Simulation summary

vacancy-ordered double perovskite cesium tellurium bromide(111) surface, thickness t = 18.8 Å / DFT (PBEsol) / surface energy: 0.1 J m⁻²